Calculated properties

Mg2ZrAg3 (P4/mmm) was studied in DFT (r2SCAN), where its C<sub>11</sub> equals 110 GPa, its C<sub>12</sub> equals 65.5 GPa, its C<sub>13</sub> equals 70.8 GPa, its C<sub>33</sub> equals 101 GPa, its C<sub>44</sub> equals 57.9 GPa and its C<sub>66</sub> equals 45.1 GPa.

orthorhombic Hg2AsBr (Pmma) was studied in r2SCAN+rVV10, where its minimum mercury–arsenic bond distance d<sub>min</sub> equals 2.51 Å and its minimum mercury–bromine bond distance d<sub>min</sub> equals 2.75 Å.

HfFe<sub>4</sub>Ga intermetallic (F-43m, #216) was studied in DFT (r2SCAN), where its Hf atomic magnetic moment μ(Hf) equals -0.53 μ_B, its Fe atomic magnetic moment μ(Fe) equals 2.34 μ_B and its Ga atomic magnetic moment μ(Ga) equals -0.12 μ_B.

Within DFT (r2SCAN), Ba8PtAu2 (C2/m) is found to have a ΔH<sub>f</sub> of -0.50 eV/atom.

Within DFT (r2SCAN), the cobalt uranium sulfide CoU<sub>2</sub>S<sub>5</sub> (C2/c, #15) is found to have a computed band gap of 0.00 eV.

the barium strontium bismuth oxide BaSr<sub>3</sub>Bi<sub>4</sub>O<sub>12</sub> (P1, #1) was studied in DFT (r2SCAN), where its computed band gap equals 0.64 eV.

Within r2SCAN+rVV10, BaSrOTe (Cmcm, #63) is found to have a conduction-band density-of-states effective mass of 0.93 m_e, an effective density of states in the conduction band at 300 K of 2.2e+19 per cm³, an energy offset of the second conduction band from the first of 0.00 eV, a m<sub>h</sub> of 0.53 m_e, a m<sub>h</sub>* (DOS) of 0.81 m_e and a N<sub>v</sub> at 300 K of 1.8e+19 per cm³.

Sr<sub>2</sub>LaMg<sub>9</sub> intermetallic (R-3m, #166) was studied in DFT (r2SCAN), where its average volume of strontium atoms by Bader partitioning equals 23.9 Å^3, its average volume of lanthanum atoms by Bader partitioning equals 32.4 Å^3 and its average volume of magnesium atoms by Bader partitioning equals 29.5 Å^3.

YIr2B2C (I4/mmm) was studied in DFT (r2SCAN) (remark: metallic, and in good metals electrons carry most of the heat), where its electronic thermal conductivity from the Wiedemann–Franz law at 300 K equals 50 W m⁻¹ K⁻¹, its Pugh's ductility index (B/G) equals 3.41, its longitudinal sound velocity equals 5.47 km s⁻¹, its transverse speed of sound equals 2.51 km s⁻¹, its mean sound velocity v<sub>m</sub> equals 2.83 km s⁻¹, its Debye temperature equals 363 K and its κ<sub>ph</sub>,min equals 1.1 W m⁻¹ K⁻¹.

Ba2CaPt7B2 (R-3m) was studied in DFT (r2SCAN), where its B<sub>0</sub> equals 131 GPa.

CsTl3(SeO3)2 (P-3) was studied in r2SCAN+SOC, where its VB spin splitting equals 0.00 meV, its α (VB spin splitting) equals 0.00 eV Å, its conduction band spin-splitting energy equals 0.00 meV and its CB spin-splitting coefficient α equals 0.00 eV Å.

Within DFT (r2SCAN), Cu2ZrSn2S5 (C2/m) is found to have a ΔE<sub>hull</sub> of 52 meV atom⁻¹, an energy of cohesion of 4.25 eV/atom, a density of 4.97 g cm⁻³ and a formation energy with SOC of -0.769 eV/atom.

La2Pt2Te (P4/mbm) was studied in r2SCAN+rVV10, where its C<sub>abs</sub>/V of a small sphere in water (400–700 nm) equals 13 μm²/μm³ and its C<sub>abs</sub>/V of a small sphere in water (700–1350 nm) equals 5.0 μm²/μm³.

BaRh4As12 (Im-3) was studied in DFT (r2SCAN), where its spectral reflectance R(λ) at 450 nm equals 50 %, its spectral reflectance R(λ) at 550 nm equals 49 %, its spectral reflectance R(λ) at 633 nm equals 43 % and its spectral reflectance R(λ) at 650 nm equals 42 %.

C<sub>18</sub>H<sub>12</sub>Br<sub>2</sub>O<sub>2</sub> (P2<sub>1</sub>, #4) was studied in r2SCAN+rVV10, where its C 2p orbital occupancy per atom equals 2.7, its centre of gravity of the occupied C 2p states with respect to the top of the valence band equals -5.49 eV, its H 1s orbital occupancy per atom equals 0.7, its centre of gravity of the occupied H 1s states with respect to the top of the valence band equals -5.97 eV, its O 2p orbital occupancy per atom equals 4.2 and its centre of gravity of the occupied O 2p states with respect to the top of the valence band equals -4.71 eV.

AgCu2TeSe4 (I-42m) was studied in r2SCAN+rVV10, where its EFG V<sub>zz</sub> (Ag) equals -0.68 ×10²¹ V/m², its EFG asymmetry (Ag) equals 0.00, its EFG V<sub>zz</sub> (Cu) equals -1.36 ×10²¹ V/m², its EFG asymmetry (Cu) equals 0.00, its Cu NQCC (absolute value) equals 7.23 MHz and its highest nuclear quadrupole resonance frequency of copper equals 3.61 MHz.